Simulation summary

| crystal | space group | method | remark | net magnetic moment μ [μB/atom] |
|---|---|---|---|---|
| monoclinic LiGa(TeO$_3$)$_2$ | P2$_1$/c | r²SCAN | - | 0.00 |
| orthorhombic CrSbO$_4$ | Cmmm | r2SCAN+U | - | 0.00 |
| monoclinic Sb$_2$(AsO$_4$)(PO$_4$) | Pm | r²SCAN | - | 0.00 |
| orthorhombic TiVB$_2$ | Amm2 | r²SCAN | - | 0.00 |
| orthorhombic CuAlSbCl | Pmm2 | HSE06 | - | 0.00 |
| monoclinic Zn$_2$PdBr$_6$ | C2 | r2SCAN+rVV10 | - | 0.00 |
| tetragonal Sm$_2$HgGe$_2$ | P4/mbm | r²SCAN | 4f moments left out | 0.00 |
| ZrPdBi | F-43m | PBEsol | - | 0.00 |
| LiPtZnAl | F-43m | r²SCAN | - | 0.00 |
| orthorhombic SbF$_3$ | P2$_1$2$_1$2$_1$ | r2SCAN+rVV10 | - | 0.00 |
| tetragonal ThRu$_2$Sn$_2$ | I4/mmm | r²SCAN | - | 0.00 |
| monoclinic PdBrF | P2/c | optB86b-vdW | - | 0.00 |
| trigonal LaNi$_2$Rh$_3$H$_6$ | P3m1 | r²SCAN | - | 0.00 |
| cubic Cu$_2$ZrGa | Fm$\bar{3}$m | PBE | - | 0.00 |
| monoclinic Li$_3$ReO$_5$ | P2$_1$ | r²SCAN | - | 0.00 |
| triclinic In$_2$Sn$_{17}$ | P1 | r2SCAN+rVV10 | - | 0.00 |
| Pb2(CN2)S | P21/m | r²SCAN | - | 0.00 |
| tetragonal NaLi$_3$Au$_2$In$_2$ | P$\bar{4}$m2 | r²SCAN | - | 0.00 |
| G-phase Sc$_6$Ni$_7$Al$_{16}$ | - | r²SCAN | the magnetic order is undecided | 0.00 |
| ThGe2 | Cmmm | r²SCAN | - | 0.00 |
| orthorhombic SrO$_2$ | Pnma | r2SCAN+rVV10 | - | 0.00 |
| matlockite-type PbBrF | - | HSE06 | - | 0.00 |
| rhombohedral CaThN$_2$ | R$\bar{3}$m | HSE06 | - | 0.00 |
| tetragonal CaNiN | P4/mmm | PBEsol | - | 0.00 |
| monoclinic TiNbS$_6$ | Cm | r2SCAN+D4 | - | 0.00 |
| orthorhombic Li$_2$Si$_2$O$_5$ | Ccc2 | r2SCAN+rVV10 | - | 0.00 |
| tetragonal YbGa$_4$ | I4/mmm | r²SCAN | - | 0.00 |
| hexagonal Th$_3$IrAl$_5$ | P$\bar{6}$2m | r²SCAN | - | 0.00 |
| Ba2GaAs2I | P-4m2 | r²SCAN | - | 0.00 |
| NiIrBeB | P3m1 | r²SCAN | - | 0.00 |
| trigonal GaSeCl | P3m1 | r²SCAN | - | 0.00 |
| hexagonal Li$_2$O$_2$ | P6$_3$/mmc | r2SCAN+rVV10 | - | 0.00 |